DFT results

Calculations on neutral Ti on the Mg site (Ti(Mg)) in Mg2TiSn (P4/mmm, No. 123) (32-atom cell) with HSE06 yield a density of states N(E) averaged over approximately E_F ± 0.4 eV of 0.451 states/eV per atom.
Calculations on Ti4TaNbP2 (Amm2, No. 38) with PBEsol yield a density of states N(E) averaged over approximately E_F ± 0.4 eV of 0.699 states/eV per atom, a Voigt–Reuss–Hill shear modulus of 93.97 GPa, a Young's modulus (Voigt–Reuss–Hill average) of 240.5 GPa, a highest Gamma-point phonon wavenumber of the calculated cell of 422.1 cm-1, a mixing enthalpy with respect to Cmcm Ti2TaP and Cmcm Ti2NbP of 0.053 meV per atom and a Poisson's ratio from the Hill-averaged bulk and shear moduli of 0.280.
With HSE06, we obtain for MnPt6Ni5 (P2/m, No. 10) a density of states N(E) averaged over approximately E_F ± 0.4 eV of 0.322 states/eV per atom, an electron spin polarization in an energy window around E_F of -30.04 % and a max. atomic spin moment m_s of 4.167 μ_B.
With HSE06, we obtain for Sc3Ni8In (P3m1) a density of states N(E) averaged over approximately E_F ± 0.4 eV of 0.469 states/eV per atom.
With r2SCAN+SOC, we obtain for Sc5SbBi4 (Immm, No. 71) a density of states N(E) averaged over approximately E_F ± 0.4 eV of 0.210 states/eV per atom.
With r2SCAN, we obtain for Ba2YFe3O8 (P4/mmm, No. 123) (remark: not the ground state) a density of states N(E) averaged over approximately E_F ± 0.4 eV of 0.181 states/eV per atom, an electron spin polarization in an energy window around E_F of -57.99 % and a max. atomic spin moment m_s of 3.843 μ_B. Measurements on it find an ordered moment of 3.8 μB (for Fe, 10 K, neutron diffraction).
With r2SCAN, we obtain for a Ga-on-Ge substitution (Ga(Ge)) in Sc4Rh7Ge6 (Im-3m, No. 229) (1 in 12) a density of states N(E) averaged over approximately E_F ± 0.4 eV of 0.424 states/eV per atom.
With r2SCAN, we obtain for Fe2Co4SiGe3 (Pmm2, No. 25) a density of states N(E) averaged over approximately E_F ± 0.4 eV of 0.628 states/eV per atom, an electron spin polarization in an energy window around E_F of -26.08 % and a max. atomic spin moment m_s of 2.631 μ_B.
Calculations on a Nb-on-Ta substitution (Nb(Ta)) in Ti3TaC2N2 (R-3m, No. 166) (1 in 4) with r2SCAN+SOC yield a density of states N(E) averaged over approximately E_F ± 0.4 eV of 0.363 states/eV per atom.
With HISS, we obtain for Hf12NiPd11Ga12 (P3, No. 143) a density of states N(E) averaged over approximately E_F ± 0.4 eV of 0.229 states/eV per atom.
With r2SCAN-L, we obtain for SrAuAg2 (R3m, No. 160) a density of states N(E) averaged over approximately E_F ± 0.4 eV of 0.322 states/eV per atom.
Calculations on cuprous hexafluoroantimonate (CuSbF6) (P-31c, No. 163) with LDA yield a density of states N(E) averaged over approximately E_F ± 0.4 eV of 0.574 states/eV per atom.